First-principles data

Formula & Space group & System & Method & Remark & Result & experimental value \\
\hline
Al5Ga3P8 & R3m, #160 & - & TPSSh & - & calculated widest gap near the Fermi level 2.143 eV; calculated gap between filled and empty levels 2.143 eV & - \\
AlCdLa3S7 & P63, #173 & neutral Al self-interstitial, 24-atom host supercell & r2SCAN & - & calculated widest gap near the Fermi level 1.329 eV; calculated gap between filled and empty levels 0.000 eV & - \\
Co3Se4O10Cl2 & C2/m, #12 & neutral Se monovacancy, 38-atom host supercell & r2SCAN & - & calculated widest gap near the Fermi level 0.342 eV; calculated gap between filled and empty levels 0.032 eV & - \\
TaCu3S3Te & R3m, #160 & - & HSE06 & - & calculated widest gap near the Fermi level 2.434 eV; calculated gap between filled and empty levels 2.434 eV & - \\
SnO2 & - & Sb substituting for Sn in a sheet, 1 in 12 & PBEsol & - & calculated widest gap near the Fermi level 2.544 eV; calculated gap between filled and empty levels 0.000 eV & - \\
Sn3Ge4Si5 & Pm, #6 & Pb atom occupying a Si lattice site (site 3 of 5), on 1 of 10 sublattice sites & r²SCANh & - & calculated widest gap near the Fermi level 0.516 eV; calculated gap between filled and empty levels 0.516 eV & - \\
Ga7P6As & R3m, #160 & neutral interstitial Cu atom, 42-atom host supercell & BEEF-vdW & - & calculated widest gap near the Fermi level 0.800 eV; calculated gap between filled and empty levels 0.000 eV & - \\
Ga3In5P6As2 & Pm, #6 & - & HSE06 & - & calculated widest gap near the Fermi level 0.991 eV; calculated gap between filled and empty levels 0.991 eV & - \\
Al3In5As8 & Pm, #6 & neutral In monovacancy (site 2 of 5), 32-atom host supercell & r²SCAN+D3(BJ) & - & calculated widest gap near the Fermi level 0.559 eV; calculated gap between filled and empty levels 0.000 eV & - \\
Al2O3 & Pbcn & - & vdW-DF2 & - & calculated widest gap near the Fermi level 6.180 eV; calculated gap between filled and empty levels 6.180 eV & Al2O3 (hR10, R-3c): band gap = 8.7 eV (ceramic, >99% purity) \\
Sr2MnS2F2 & P-4m2 & Fe substituting for Mn, 1 in 4 & r²SCANh & doubtful & calculated widest gap near the Fermi level 2.039 eV & - \\
Bi2SrO6 & P-31m, #162 & Zn atom occupying a Bi lattice site, on 1 of 6 sublattice sites & HSE06 & doubtful & calculated widest gap near the Fermi level 1.128 eV & undoped Bi2SrO6 (P-31m): optical gap = 2.0 eV (diffuse reflectance) \\
Zn3HgTe4 & Pm, #6 & Cl atom occupying a Te lattice site (site 1 of 4), on 1 of 16 sublattice sites & LDA & - & calculated widest gap near the Fermi level 0.456 eV; calculated gap between filled and empty levels 0.000 eV & - \\
GaZnCuSe3 & Cm, #8 & In atom occupying a Zn lattice site, on 1 of 6 sublattice sites & HSE06 & - & calculated widest gap near the Fermi level 0.918 eV; calculated gap between filled and empty levels 0.000 eV & - \\
Cs2ZrSe3 & Cmcm & neutral O interstitial, 24-atom cell & HISS+SOC & - & calculated widest gap near the Fermi level 2.685 eV; calculated gap between filled and empty levels 2.685 eV & - \\
TlHClBr & Cm, #8 & I atom occupying a Cl lattice site, on 1 of 8 sublattice sites & r2SCAN & - & calculated widest gap near the Fermi level 3.586 eV; calculated gap between filled and empty levels 3.586 eV & - \\
AlGa3N4 & I-42m, #121 & neutral Al monovacancy, 32-atom host supercell & HSE06 & doubtful: the moment doesn't fit the electron count, so bands are partly filled on this k-mesh & calculated widest gap near the Fermi level 2.110 eV; calculated gap between filled and empty levels 0.000 eV; net spin moment of the cell 0.500 μB; largest spin moment on one atom 0.097 μB & Al0.25Ga0.75N (alloy): optical gap = 4.2 eV (film, nanostructure, 10 K, approximate absorption edge, waveguide layer in GaN quantum dot heterostructure, photoluminescence excitation) \\
Mg3Cd3Se4Te2 & P3m1 & Bi substituting for Te (next to 4 Cd), 1 in 8 & HSE06 & - & calculated widest gap near the Fermi level 0.525 eV; calculated gap between filled and empty levels 0.000 eV & - \\
scheelite-type VYO4 & - & In atom occupying an Y lattice site, on 1 of 4 sublattice sites & HSE06 & - & calculated widest gap near the Fermi level 4.105 eV; calculated gap between filled and empty levels 4.105 eV & undoped VYO4 (I41/amd): optical gap = 4.0 eV (approximate absorption edge) \\
Zn4Cd3O7 & Cm, #8 & - & r²SCANh & - & calculated widest gap near the Fermi level 1.014 eV; calculated gap between filled and empty levels 1.014 eV & - \\
Zn2TiO4 & P4322 & As substituting for Zn (6-fold site), 1 in 8 & r²SCANh & - & calculated widest gap near the Fermi level 1.188 eV; calculated gap between filled and empty levels 1.181 eV; net spin moment of the cell 1 μB; largest spin moment on one atom 0.590 μB & undoped Zn2TiO4 (cubic inverse spinel, Fd-3m): optical gap = 3.56 eV (direct Tauc plot, phase assigned within multiphase powder, diffuse reflectance Tauc plot) \\
ZnS & P3m1, #156 & Ge atom occupying a Zn lattice site (site 1 of 8), on 1 of 24 sublattice sites & HSE06 & - & calculated widest gap near the Fermi level 2.254 eV; calculated gap between filled and empty levels 2.254 eV & undoped ZnS (sphalerite, F-43m): band gap = 3.54 eV (298 K) \\
AgC2N2H4S & P-1, #2 & Cd atom occupying an Ag lattice site, on 1 of 6 sublattice sites & HSE06 & - & calculated widest gap near the Fermi level 1.904 eV; calculated gap between filled and empty levels 1.038 eV; net spin moment of the cell 1 μB; largest spin moment on one atom 0.279 μB & - \\
InHS & P-1, #2 & neutral In monovacancy, 24-atom host supercell & HSE06+D3(BJ) & doubtful & calculated widest gap near the Fermi level 0.963 eV & - \\